| Compound | Case | Functional | Ground-state partial charge on oxygen from Bader analysis [e] | Defect-induced change in the Bader charge on oxygen [e] |
|---|---|---|---|---|
| m-HfO$_2$ | scandium-for-hafnium substitution adjacent to a lithium interstitial, charge 0, atom: O with 2 Hf at 2.05 to 2.12 Å, 1 Li at 2.09 Å and 1 Sc at 2.12 Å, 2.1 Å from the defect | r2SCAN meta-GGA | -1.33 | -0.04 |